Simulation summary

According to DFT (PBEsol), a neutral F interstitial in NiSi3P4 [I-42m] (32-atom cell, from the pure elements) has a formation enthalpy of -0.83 eV.
At the r2SCAN meta-GGA level, a neutral missing Zn atom (VZn) in defect chalcopyrite Al<sub>2</sub>ZnSe<sub>4</sub> (35-atom cell, from the pure elements) shows a formation enthalpy of 3.74 eV.
According to r2SCAN meta-GGA, neutral interstitial Li (Li<sub>i</sub>) in ordered LiCl<sub>0.5</sub>Br<sub>0.5</sub> [P3m1] (36-atom cell, from the pure elements) (remark: doubtful: it includes the strain energy of another functional's geometry) has a formation enthalpy of 2.24 eV.
At the DFT-LDA level, a neutral P-on-In antisite (PIn) (next to 3 As and 1 P) in In<sub>6</sub>PAs<sub>5</sub> [C222] (24-atom cell, from the pure elements) (remark: doubtful) shows a formation enthalpy of 2.02 eV.
At the DFT (PBEsol) level, a neutral missing O atom (VO) (next to 3 Al) in ordered InGa<sub>0.5</sub>Al<sub>0.5</sub>O<sub>3</sub> [P-6m2] (30-atom cell, from the pure elements) shows a formation enthalpy of 6.15 eV.
At the DFT (PBE) level, a neutral missing Si atom (VSi) (site 6 of 6) in ordered Hf<sub>0.25</sub>Zr<sub>0.25</sub>Ti<sub>0.5</sub>Si<sub>2</sub> [Amm2] (36-atom cell, from the pure elements) (remark: doubtful: it includes the strain energy of another functional's geometry) shows a formation enthalpy of 1.46 eV.
At the PET-OMat-S (machine-learned potential) level, a neutral missing Si atom (VSi) (next to 5 Ge and 5 W) in MoW<sub>2</sub>Ge<sub>2</sub>Si<sub>4</sub> [Cm] (27-atom cell, from the pure elements) shows a formation enthalpy of 1.58 eV.
At the DFT (PBEsol) level, a neutral Pb-on-Ge antisite (PbGe) in PbGeO<sub>3</sub> [R-3c] (40-atom cell, from the pure elements) shows a formation enthalpy of 3.37 eV.
At the r2SCAN meta-GGA level, a neutral missing Pb atom (VPb) in Pb<sub>2</sub>GaHg<sub>2</sub>Pt [R-3m] (24-atom cell, from the pure elements) (remark: doubtful: it includes the strain energy of another functional's geometry) shows a formation enthalpy of 1.15 eV.
According to DFT-LDA, a neutral missing N atom (VN) (next to 4 Al) in AlGaNP [P3m1] (under -1% of biaxial strain in the (0001) plane (on the ordered crystal's own axes), 32-atom cell, from the pure elements) (remark: doubtful) has a formation enthalpy of 5.03 eV.
At the PW91 level, a neutral Nb-on-Li antisite in ferroelectric LiNbO3 [R3c] (40-atom cell, from the pure elements) (remark: doubtful: it includes the strain energy of another functional's geometry) shows a formation enthalpy of 2.32 eV.
According to r²SCAN+D3(BJ), a neutral Nb-on-W antisite (NbW) (site 1 of 3) in W<sub>3</sub>NbSe<sub>8</sub> [Pmm2] (24-atom cell, from the pure elements) has a formation enthalpy of -1.04 eV.
According to r2SCAN meta-GGA, a neutral interstitial H atom (H<sub>i</sub>) in rhombohedral In<sub>2</sub>O<sub>3</sub> (40-atom cell, O-rich) has a formation enthalpy of 1.00 eV.
At the DFT-LDA level, a neutral interstitial H atom (H<sub>i</sub>) in AlGaO<sub>3</sub> [R32] (40-atom cell, from the pure elements) (remark: doubtful: it includes the strain energy of another functional's geometry) shows a formation enthalpy of 2.91 eV.
At the DFT (PBE) level, a neutral missing H atom (VH) in InHF<sub>2</sub> [P4/mmm] (32-atom cell, from the pure elements) shows a formation enthalpy of 0.42 eV.
At the DFT-LDA level, a neutral missing N atom (VN) (site 2 of 2) in MoN [P31c] (48-atom cell, N-rich) shows a formation enthalpy of 2.53 eV.
According to DFT (PBE), a neutral missing Cu atom (VCu) in cuprite Cu<sub>2</sub>O (24-atom cell, O-rich) has a formation enthalpy of -0.13 eV.
At the r2SCAN meta-GGA level, a neutral missing Sn atom (VSn) in ordered Sn<sub>0.25</sub>Si<sub>0.25</sub>Ge<sub>0.5</sub> [Pmn2<sub>1</sub>] (32-atom cell, from the pure elements) shows a formation enthalpy of 2.82 eV.
According to WC, a neutral missing La atom (VLa) in AlLaSi [I4<sub>1</sub>md] (30-atom cell, from the pure elements) (remark: doubtful: it includes the strain energy of another functional's geometry) has a formation enthalpy of 4.43 eV.
At the DFT (PBEsol) level, a neutral C vacancy (site 1 of 6) in SnSi5C6 [P3m1] (48-atom cell, from the pure elements) shows a formation enthalpy of 3.69 eV.
According to DFT (PBE), a neutral interstitial H atom (H<sub>i</sub>) in ordered In<sub>0.5</sub>Ga<sub>0.5</sub>N [P-4m2] (32-atom cell, from the pure elements) has a formation enthalpy of 1.09 eV.
According to PET-OMat-S (machine-learned potential), a neutral missing Ge atom (VGe) in Cu<sub>2</sub>LaGe<sub>2</sub> [I4/mmm] (25-atom cell, from the pure elements) has a formation enthalpy of 1.93 eV.
According to PET-OMat-S (machine-learned potential), a neutral Sb-on-Al antisite (SbAl) (next to 3 As and 1 Sb) in Al<sub>3</sub>As<sub>2</sub>Sb [Cm] (30-atom cell, from the pure elements) has a formation enthalpy of 1.98 eV.
At the PBE+D3(BJ) level, a neutral Bi-on-Te antisite (BiTe) in Bi<sub>4</sub>Te<sub>2</sub>Se [R-3m] (28-atom cell, from the pure elements) shows a formation enthalpy of 0.64 eV.
At the DFT (PBE) level, a neutral Ga-on-Li antisite (GaLi) in LiGa<sub>3</sub> [R-3m] (under -1.6% of biaxial strain in the (111) plane, 36-atom cell, Ga-rich) shows a formation enthalpy of 0.23 eV.
According to DFT (PBEsol), a neutral missing Ge atom (VGe) in RhGe [Pnma] (32-atom cell, Ge-rich) has a formation enthalpy of 3.23 eV.
According to SevenNet-l3i5 (machine-learned potential), a neutral Ga-on-In antisite (next to 2 As and 2 P) in In2GaPAs2 [P-4m2] (24-atom cell, from the pure elements) has a formation enthalpy of -0.20 eV.
At the DFT (PBE) level, a neutral missing Zn atom (VZn) in ordered Mg<sub>0.5</sub>Zn<sub>0.5</sub>O [P3m1] (36-atom cell, from the pure elements) shows a formation enthalpy of 5.53 eV.
At the DFT (PBE) level, a neutral Ga vacancy (site 1 of 2) in InGa2N3 [P63mc] (36-atom cell, from the pure elements) (remark: doubtful: it includes the strain energy of another functional's geometry) shows a formation enthalpy of 7.40 eV.
According to MACE-MPA-0 (machine-learned potential), a neutral missing Co atom (VCo) in CoThSi<sub>3</sub> [I4mm] (25-atom cell, from the pure elements) has a formation enthalpy of 2.82 eV.
According to DFT (PBE), a neutral missing Si atom (VSi) (site 2 of 5) in SnSi<sub>5</sub>Ge<sub>6</sub> [Pm] (24-atom cell, from the pure elements) (remark: doubtful) has a formation enthalpy of 2.07 eV.
According to SevenNet-0 (machine-learned potential), a neutral B vacancy (site 2 of 2) in InGaB2N4 [I-4] (32-atom cell, from the pure elements) has a formation enthalpy of 6.77 eV.